Q: What does PET-OMat-S (machine-learned potential) give for Si substituting for N (next to 3 Mg, 1 Ti and 2 Zr) in Mg2ZrTiN4 (P2/m) (1 in 16)?
A: The energy of substitution is 6.59 eV.

Q: What does HSE give for Te incorporated on the Br sublattice (TeBr) in tetragonal Rb2SeBr4 (I4/mmm) (1 out of 16)?
A: The energy of substitution is 1.60 eV.